Simulation summary

a-In2O3 containing one V_O, sample #2, 180 atoms
functional: HSE06 (relaxed in HSE06)
remark: a learned potential made the glass; not checked against measurements; the RPA puts such levels lower in energy
E_C − ε(+2/0) with each charge state at its lowest-energy site: -0.58 eV